Computed values

Cd2MnS3 in #156 was studied in DFT (PBE) (remark: not the ground state), where its shear modulus (Hill average) equals 17.25 GPa, its Young's modulus (Hill average) equals 46.88 GPa, its elastic constant C11 equals 84.16 GPa and its elastic constant C12 equals 44.41 GPa.